amorphous oxide with a metal composition of In:Ga:Zn = 2:1:3, Zn atom (bonded to 4 O; 3.07 Å from the defect) at an O vacancy holding one H (charge +1; as H on metal; the missing O was bonded to 1 In, 1 Ga and 1 Zn; nearest metals Zn at 1.9 Å, In at 2.2 Å, In at 3.0 Å, Zn at 3.1 Å and Zn at 3.1 Å) by LAK on r2SCAN geometries (remark: such values missed their lab check; a learned potential made the glass; includes a lasting rearrangement of the glass; the sign means little, as η is near 1) => nuclear quadrupole coupling constant C_Q of ⁶⁷Zn -19.5 MHz
the aqueous cleavage of the Si-N bond of Si(NH2)(OH)2-NHSiH3 (a cluster model of silicon nitride) by H2PO4⁻, 3 further explicit waters, etchant at 1 mol/L, associative path by ωB97M-V/SMD//B3LYP-D4 (remark: this method missed its lab check) => relative electronic energy of the pre-reactive complex (separated reactants set to zero) -61.7 kJ mol⁻¹, relative electronic energy of TS1 (Si–O bond forming, separated reactants = 0) -52.6 kJ mol⁻¹, electronic energy of intermediate 1 (adduct) referenced to the infinitely separated reactants -108.0 kJ mol⁻¹, electronic energy of the second transition state (hydrogen transfer) with respect to the isolated reactants -66.0 kJ mol⁻¹, relative electronic energy of the second intermediate (adduct, separated reactants set to zero) -84.2 kJ mol⁻¹, electronic energy of TS3 (Si-N bond cleavage) relative to the separated reactants -66.1 kJ mol⁻¹
Pd2Al3 (#164), freestanding 1.17 nm thick membrane with (10-10) surface orientation, made, thickness 10 atomic layers, two Al-terminated surfaces, T = 300 K, I ∥ [1-210] by PBEsol on rescaled r2SCAN geometries (remark: not checked against measurements) => ballistic conductance per unit width G/W 7.01 G₀/nm, G_ballistic/A 0.465 ×10¹⁵ S/m², ballistic conductance per area normalized to the bulk value 0.834, fraction of bulk conductivity at the same constant scattering time 0.727
a-Ga-Zn-O (cation ratio Ga:Zn = 2:1), O atom (neighbours Ga at 1.82 Å (which has 4 O), Ga at 1.83 Å (4 O), Zn at 2.01 Å (5 O)), non-defective cell, melt-quench realization 7, spectrum broadened by 1 eV, photon energies calibrated using the experimental ZnO peak by LAK with a full core hole on r2SCAN geometries (remark: such values missed their lab check; a learned potential made the glass) => X-ray absorption onset E_onset at the O K edge (0.25 Mb criterion) 532.26 eV, O K-edge absorption centroid position in the 528–548 eV window 538.76 eV, O K-edge NEXAFS peak position (1st of 2) 534.6 eV, O K-edge NEXAFS peak energy (2nd peak out of 2) 544.9 eV
thermal ALD of CuAl on Al/Cu-terminated η2-CuAl(001) (axes b < c < a) from Cu(acac)2, then Al(CH3)3, then H2, doses: 10 Pa for 2 s then 100 Pa for 10 s then 100 Pa for 10 s, with 5 s purges, acac: acetylacetonate by a mean-field microkinetic model on r2SCAN+rVV10//rev-vdW-DF2 (worse than guessing on published processes) (remark: this model missed its lab check; growth from the precursor alone may be false; the precursor already loosens a ligand as it lands; the model has no sink for the precursor's carbon, so any that stays limits growth; saturation is unsure, as dense layers rebuild the surface; growth, with solid Al2O3 favoured; the co-reactant alone keeps depositing its own metal; not yet steady) => net GPC (Al, 300 °C) 0.58 atoms/nm², net GPC (Cu, 300 °C) 0.42 atoms/nm²
zinc-blende GaP (#216), pair made of the H interstitial and a substitutional Te impurity at the P site (H_i–Te_P), charge 0, atom: Te with 4 Ga at 2.61 to 3.03 Å, part of the defect by DFT (r2SCAN) => QTAIM atomic charge of Te in the ground state -0.48 e
wurtzite ZnO (P63mc), Ga on Zn's site next to N on O's site, charge +1, spin 1/2, about Cs symmetry, nucleus: Ga with 3 O at 1.87 to 1.88 Å and 1 N at 1.89 Å, part of the defect, 1.89 Å from the atom with the most spin by PBEsol on HSE06 geometries (remark: the isotropic part lacks core polarization) => ⁶⁹Ga isotropic hyperfine coupling -78.7 MHz, axial hyperfine coupling constant b of ⁶⁹Ga (with A∥ = a + 2b) 2.09 MHz
the gas-phase dissociative ionization e⁻ + Sn(tBu)(NMe2)2 → Sn(tBu)(NMe2) + NMe2⁺ (rearranged) + 2 e⁻ by r2SCAN-D4//ωB97X-D3(BJ) (remark: not checked against measurements) => thermochemical threshold at 0 K 7.18 eV